{"compound": "Al3B5N8", "space_group": "Cm, no. 8", "system": "Zn atom occupying an Al lattice site (ZnAl) (site 1 of 3), 1 in 6", "method": "SevenNet-0 (machine-learned potential)", "energy of substitution [eV]": 3.96}
{"compound": "ZnH2O2", "system": "neutral O-site vacancy (VO) in a sheet, 35-atom cell", "method": "DFT-LDA", "computed largest spacing between adjacent energy levels near the Fermi level [eV]": 2.366, "computed E_LUMO − E_HOMO [eV]": 2.366}
{"compound": "HfZr2CN2", "space_group": "P3m1, no. 156", "method": "GGA-PBE", "density of states within about 0.4 eV of the Fermi energy [states/eV per atom]": 0.290}
{"compound": "ordered CdS0.5Se0.5(110) surface", "space_group": "P4/mmm, no. 123", "system": "8.3 Å film", "method": "GGA-PBEsol", "surface energy σ [J/m²]": 0.35}
{"compound": "GeBiSbTe4", "space_group": "R3m, no. 160", "system": "nanosheet, 2 layers", "method": "rVV10", "avg. NN distance rNN [angstrom]": 3.041, "thickness excluding van der Waals radii [angstrom]": 25.56, "mean layer spacing [angstrom]": 14.20}
{"compound": "ordered GeTe0.5Se0.5(11-20) surface", "space_group": "R3m, no. 160", "system": "6.1 Å film", "method": "GGA-PBEsol", "computed min. direct gap [eV]": 0.730}
{"compound": "rutile SnO2", "space_group": "P42/mnm", "system": "(001) surface, 4.8 Å film", "experiment": "SnO2 (P42/mnm): electron affinity 4.9 eV", "method": "PBE+D3(BJ)", "electron affinity [eV]": 5.66}
{"compound": "B2CTe", "space_group": "R3m, no. 160", "system": "nanosheet, 1 layer", "method": "DFT-LDA", "remark": "doubtful", "E_vac − EF [eV]": 4.34}
{"compound": "RbAgHfTe3(010) surface", "space_group": "P21/m, no. 11", "system": "12.5 Å film", "method": "LAK", "remark": "doubtful: it includes the strain energy of another functional's geometry", "surface energy σ [J/m²]": 0.24}
{"compound": "ordered NiGe0.25Si0.75", "space_group": "R3, no. 146", "system": "Pd atom occupying a Ni lattice site (PdNi) (next to 1 Ge, 6 Ni and 6 Si), 25% Pd", "method": "rSCAN", "density of states within about 0.4 eV of the Fermi energy [states/eV per atom]": 0.365}
{"compound": "HfTiCo2Sb2", "space_group": "R3m, no. 160", "system": "neutral Hf-on-Sb antisite defect (HfSb) (4-fold site), 24-atom cell, from the pure elements", "method": "GGA-PBEsol", "energy of formation [eV]": 3.07}
{"compound": "SrBiSbO6", "space_group": "P312, no. 149", "method": "r²SCAN", "harmonic average of the effective mass of holes over crystal directions [m_0]": 4.041, "VRH shear modulus G [GPa]": 43.23, "Young's modulus (Voigt–Reuss–Hill average) [GPa]": 112.0, "highest Γ-point phonon frequency of the simulation cell [cm⁻¹]": 642.6, "E_mix (ref. SrBi2O6 and SrSb2O6, both P-31m) [meV per atom]": 3.962, "Voigt-Reuss-Hill Poisson ratio ν_VRH": 0.296}